Computed values

r2SCAN run on Au12Ag3Pt (space group P4/mmm, tetragonal) finished: bare Drude plasma energy = 7.04 eV, smallest principal Drude plasma energy ħω_p = 6.98 eV, localised surface plasmon Q factor (−ε_1/ε_2) for 633 nm light = 1.7, opaque-surface solar absorptance α_sol = 24 %, visible light transmission (VLT) through a 10 nm film = 46 %, energy width ΔE of the hyperbolic window = 0.00 eV
r2SCAN run on In2YSr (space group P4/mmm, tetragonal) finished: bare Drude plasma energy = 4.34 eV, smallest principal Drude plasma energy ħω_p = 3.98 eV, lowest volume plasmon energy E_p = 11.52 eV, localised surface plasmon Q factor (−ε_1/ε_2) for 633 nm light = 0.17, opaque-surface solar absorptance α_sol = 40 %, visible light transmission (VLT) through a 10 nm film = 22 %
r2SCAN+rVV10 run on TiRhTe4 (space group C2/m, monoclinic) finished: bare Drude plasma energy = 2.75 eV, smallest principal Drude plasma energy ħω_p = 1.06 eV, lowest volume plasmon energy E_p = 17.88 eV, opaque-surface solar absorptance α_sol = 55 %, visible light transmission (VLT) through a 10 nm film = 31 %, energy width ΔE of the hyperbolic window = 0.24 eV
r2SCAN run on Ga4Pt3RuLa2 (space group P-4m2, tetragonal) finished: bare Drude plasma energy = 3.84 eV, smallest principal Drude plasma energy ħω_p = 2.78 eV, lowest volume plasmon energy E_p = 13.45 eV, localised surface plasmon Q factor (−ε_1/ε_2) for 633 nm light = 0.16, opaque-surface solar absorptance α_sol = 41 %, visible light transmission (VLT) through a 10 nm film = 25 %
r2SCAN run on Zn6Ag6Mg (space group Immm, orthorhombic) finished: bare Drude plasma energy = 6.18 eV, smallest principal Drude plasma energy ħω_p = 5.79 eV, lowest volume plasmon energy E_p = 8.65 eV, localised surface plasmon Q factor (−ε_1/ε_2) for 633 nm light = 1.1, opaque-surface solar absorptance α_sol = 23 %, visible light transmission (VLT) through a 10 nm film = 19 %
r2SCAN run on Ag2ZrHf3 (space group P4mm, tetragonal) finished: bare Drude plasma energy = 3.51 eV, smallest principal Drude plasma energy ħω_p = 3.26 eV, lowest volume plasmon energy E_p = 13.42 eV, opaque-surface solar absorptance α_sol = 44 %, visible light transmission (VLT) through a 10 nm film = 21 %, energy width ΔE of the hyperbolic window = 0.00 eV
r2SCAN run on CuIrRhNb (space group F-43m, cubic) finished: bare Drude plasma energy = 2.90 eV, lowest volume plasmon energy E_p = 14.25 eV, opaque-surface solar absorptance α_sol = 40 %, visible light transmission (VLT) through a 10 nm film = 16 %, avg. Im ε_inter for λ from 800 to 2500 nm = 49
r2SCAN run on PdAsSe (space group P2_13, cubic) finished: bare Drude plasma energy = 3.56 eV, lowest volume plasmon energy E_p = 19.88 eV, opaque-surface solar absorptance α_sol = 48 %, visible light transmission (VLT) through a 10 nm film = 30 %, avg. Im ε_inter for λ from 800 to 2500 nm = 28
r2SCAN run on TaZr2ScO (space group P4/mmm, tetragonal) finished: bare Drude plasma energy = 4.46 eV, lowest volume plasmon energy E_p = 8.78 eV, localised surface plasmon Q factor (−ε_1/ε_2) for 633 nm light = 0.13, opaque-surface solar absorptance α_sol = 39 %, visible light transmission (VLT) through a 10 nm film = 20 %, energy width ΔE of the hyperbolic window = 0.00 eV
r2SCAN run on Mg4HfPd15 (space group P4/mmm) finished: bare Drude plasma energy = 4.46 eV, smallest principal Drude plasma energy ħω_p = 3.99 eV, opaque-surface solar absorptance α_sol = 37 %, visible light transmission (VLT) through a 10 nm film = 21 %, energy width ΔE of the hyperbolic window = 0.00 eV, avg. Im ε_inter for λ from 800 to 2500 nm = 35
r2SCAN run on LaMgZn2Al (space group I-4m2) finished: bare Drude plasma energy = 4.59 eV, lowest volume plasmon energy E_p = 12.38 eV, localised surface plasmon Q factor (−ε_1/ε_2) for 633 nm light = 0.15, opaque-surface solar absorptance α_sol = 40 %, visible light transmission (VLT) through a 10 nm film = 21 %, energy width ΔE of the hyperbolic window = 0.00 eV
r2SCAN run on AuPt4Sr2Ge3 (space group P-4m2, tetragonal) finished: bare Drude plasma energy = 4.53 eV, smallest principal Drude plasma energy ħω_p = 3.21 eV, lowest volume plasmon energy E_p = 13.70 eV, localised surface plasmon Q factor (−ε_1/ε_2) for 633 nm light = 0.50, opaque-surface solar absorptance α_sol = 39 %, visible light transmission (VLT) through a 10 nm film = 37 %